Q: What does TASK give for V_O–2H complex near the interface of a-SiO2 on a-InGaZnO4 (6.4 angstroms inside the InGaZnO4 (amorphous) from interface 1) (remark: one site in one model; shallow levels aren't counted; the passivant doesn't stay bonded at the defect; includes a wider rearrangement of the stack; its depth differs with its charge)?
A: The thermodynamically stable charge state with E_F at the valence band maximum of amorphous InGaZnO4 is 4 e and the defect charge state with the Fermi level at the conduction band edge of amorphous InGaZnO4 is 2 e.

Q: What does HISS give for a single oxygen vacancy with an added SH unit near the amorphous Al2O3/amorphous InGaZnO4 heterointerface (0.6 angstroms inside the Al2O3 (amorphous) from interface 1) (remark: one site in one model; shallow levels aren't counted; the passivant doesn't stay bonded at the defect; includes a wider rearrangement of the stack)?
A: The thermodynamically stable charge state with E_F at the valence band maximum of amorphous InGaZnO4 is 4 e and the defect charge state with the Fermi level at the conduction band edge of amorphous InGaZnO4 is 1 e.